## Rh(Me-amd)(CO)2/H2 process for thermal Rh ALD on Rh(111), doses: 10 Pa for 2 s then 100 Pa for 10 s, with 5 s purges, Me-amd: N,N'-dimethylacetamidinate
a mean-field microkinetic model on rev-vdW-DF2 (worse than guessing on published processes) results
remark: this model missed its lab check; the model has no sink for the precursor's carbon, so any that stays limits growth; no growth of Rh; that may be false, as this functional puts deposition too far uphill
net growth per cycle of rhodium at a deposition temperature of 200 °C: 0.0055 atoms/nm²